Computed values

| Compound | Symmetry | Case | Theory | Remark | mh* (harmonic average over directions) [mₑ] |
|---|---|---|---|---|---|
| Al2CaMg2N4 | Cm, No. 8 | - | DFT (LDA) | - | 1.128 |
| AsCl6MgTl | P312, No. 149 | - | mBJ | - | 1.579 |
| Cu2AlInW4O16 | C2 | - | mBEEF | doubtful | 4.556 |
| Al2AsSb | P-4m2, No. 115 | (1,1) superlattice | mBJ | - | 0.261 |
| BrCdCl5KSb | P1, No. 1 | - | DFT-r2SCAN | doubtful | 3.794 |
| HgSeSnTe | P63mc, No. 186 | - | rVV10 | doubtful: the gap is so narrow that the bands may be inverted | 0.322 |
| Pb4SSeTe2 | R-3m, No. 166 | - | r²SCAN+rVV10 | doubtful | 0.124 |
| CsHgLiSe2 | I-4m2, No. 119 | - | MS1 | - | 0.492 |
| HfPtS6Zr | P3m1, No. 156 | - | GLLB-SC | - | 1.390 |
| Ba2PbSSe3Sn | Pm, No. 6 | - | DFT-PBEsol | doubtful | 0.386 |
| Ba2CdH6 | P-3m1, No. 164 | - | WC+SOC | - | 0.440 |
| Sr2CaBN3 | P4/mmm | - | HLE17 | doubtful | 0.761 |